{"formula": "Y2CuS", "sg": "Cmcm", "xc": "r2SCAN meta-GGA", "net magnetic moment μ [μB/atom]": 0.00}
{"formula": "LiGaGeO4", "sg": "Imma", "xc": "HSE06 hybrid DFT", "computed bandgap [eV]": 5.38}
{"formula": "BaCu2O2", "sg": "I41/amd", "case": "temperature: 300", "xc": "HSE06 hybrid DFT", "largest principal value of the lattice thermal conductivity tensor at 300 K (HSE06, phonon BTE) [W/mK]": 2.79, "mean phonon thermal conductivity κph at 300 K for isotopically pure material (Boltzmann transport, HSE06) [W/mK]": 2.49, "relative contribution of four-phonon processes to the scattering of heat-carrying modes at 300 K, from the Boltzmann transport equation with HSE06 [%]": 18.6, "phonon mean-free-path at a normalised accumulated thermal conductivity of 0.5 at 300 K (Peierls–Boltzmann equation, HSE06) [nm]": 9.0, "lattice thermal conductivity κa at 300 K (Boltzmann transport, HSE06 hybrid functional) [W/mK]": 2.79, "κL along b at 300 K (BTE, HSE06) [W/mK]": 2.79}
{"formula": "Th2Pd", "sg": "I4/mcm", "xc": "r2SCAN meta-GGA", "bulk modulus B0 [GPa]": 86}
{"formula": "BeCdGe2As4", "sg": "I-4", "xc": "r2SCAN meta-GGA", "r2SCAN-BTE phonon thermal conductivity at 300 K, maximised over all directions [W/mK]": 15.33}
{"formula": "Y4SnN3", "sg": "P63/mmc", "xc": "r2SCAN meta-GGA", "net magnetic moment μ [μB/atom]": 0.00}
{"formula": "LiCuIn2Se4", "sg": "I-4", "xc": "HSE06 with spin-orbit coupling", "electron density-of-states effective mass on the n side [m_e]": 0.20, "computed Eg^dir − Eg [eV]": 0.00}
{"formula": "beta-bismuth trifluoride", "case": "spin polarisation off", "xc": "r2SCAN+rVV10", "density [g/cm³]": 8.35, "cohesive energy Ec [eV per atom]": 3.97, "expt.": "BiF3 (phase not stated): density 8.3 g/cm³, cohesive energy 3.47 eV per atom (heats of formation)"}
{"formula": "delafossite copper indium oxide", "sg": "R-3m", "xc": "r2SCAN meta-GGA", "r2SCAN-BTE phonon thermal conductivity at 300 K, maximised over all directions [W/mK]": 37.55}
{"formula": "ordered ZnTe0.8S0.2", "sg": "I-4", "case": "temperature: 300", "xc": "r2SCAN meta-GGA", "r2SCAN-BTE phonon thermal conductivity at 300 K, maximised over all directions [W/mK]": 10.11, "r2SCAN-BTE orientationally averaged lattice thermal conductivity at 300 K in the isotopically pure limit [W/mK]": 10.24, "four-phonon (4ph) share of scattering among the phonons responsible for heat transport at 300 K from the Peierls–Boltzmann equation in r2SCAN [%]": 14.8, "phonon MFP at 50% of cumulative κL at 300 K from the Boltzmann transport equation with r2SCAN [nm]": 170.1, "lattice thermal conductivity κa at 300 K from r2SCAN BTE calculations [W/mK]": 10.11, "lattice thermal cond. κ_latt ∥ b (T = 300 K, r2SCAN, Boltzmann eq.) [W/mK]": 10.11}
{"formula": "InAlO3", "sg": "P63/mmc", "xc": "Boltzmann equation in r2SCAN", "off-diagonal fraction κOD/κL at 300 K (BTE, r2SCAN) [%]": 0.96, "max-to-min anisotropy ratio of the phonon thermal conductivity at 300 K from r²SCAN BTE calculations": 1.15, "lattice thermal conductivity along the least conductive direction at 300 K (BTE, r2SCAN) [W/mK]": 26.21, "mean relative phonon linewidth at 300 K (BTE, r2SCAN) [%]": 1.04, "mean phonon thermal conductivity at 300 K calculated with the r2SCAN functional [W/mK]": 28.83}
{"formula": "ordered AgTe0.5S1.5", "sg": "Cc", "case": "temperature: 600, bands: hse06, doping: 19", "xc": "Boltzmann transport with scattering in proportion to the density of states (r2SCAN's bands fitted to HSE06's, with spin-orbit coupling)", "S (ne = 10¹⁹ cm⁻³, T = 600 K, τ⁻¹ ∝ DOS) [uV/K]": -358, "thermoelectric power for 10¹⁹ holes/cm³ at 600 K in the DOS scattering model [uV/K]": 405}
{"formula": "ZnBeO2", "sg": "Pna21", "xc": "G0W0 with spin-orbit coupling", "computed bandgap [eV]": 5.70}
{"formula": "namansilite (NaMnSi2O6)", "xc": "r2SCAN+U", "computed bandgap [eV]": 1.33}
{"formula": "LaNiOs", "sg": "Imma", "xc": "r2SCAN meta-GGA", "shear modulus μ [GPa]": 41, "modulus of elasticity [GPa]": 113}
{"formula": "stannite CuZn2GaSe4", "sg": "I-42m", "xc": "r2SCAN meta-GGA", "electronic contribution to the dielectric constant from r2SCAN": 7.62}
{"formula": "Fe5Ge2", "sg": "C2/m", "case": "(111) face", "xc": "r2SCAN meta-GGA", "surface formation energy [J/m2]": 1.50}
{"formula": "PbZrO4", "sg": "P2/c", "case": "temperature: 900, bands: hse06, carriers: electrons, doping: 19", "xc": "AMSET without the carriers' screening of phonons (r2SCAN's bands fitted to HSE06's, with spin-orbit coupling)", "S (AMSET, ne = 10¹⁹ cm⁻³, T = 900 K) [uV/K]": -421, "AMSET power factor at 900 K and optimal electron doping [μW/(cm K²)]": 5.6, "AMSET power factor at 900 K and optimal electron doping along the most favourable axis [μW/(cm K²)]": 7.8, "ratio of the maximum n-type power factor along the best axis to the worst-axis power factor at the same carrier concentration (AMSET, 900 K)": 3.9, "ZT at optimal n-type doping (T = 900 K, assumed κL)": 0.38}
{"formula": "Y2CuSn6", "sg": "Cmmm", "xc": "r2SCAN meta-GGA", "atomic volume [Å3/atom]": 24.7}
{"formula": "γ-TiCu", "xc": "r2SCAN meta-GGA", "bulk modulus B0 [GPa]": 145}
{"formula": "CaCu5-type GdCo5", "xc": "r2SCAN meta-GGA", "computed bandgap [eV]": 0.00}
{"formula": "Ti2CuGe4", "sg": "Cmcm", "xc": "r2SCAN meta-GGA", "bulk modulus B0 [GPa]": 122}
{"formula": "BaSrSmSbO6", "sg": "F-43m", "xc": "Meep, on r2SCAN with the gap of HSE06", "wire grid polarizer contrast ratio at 193 nm [dB]": 3.2, "wire grid polarizer transmission (193 nm) [%]": 75}
{"formula": "Li11TiP5", "sg": "Cm", "xc": "r2SCAN meta-GGA", "atomic volume [Å3/atom]": 15.3}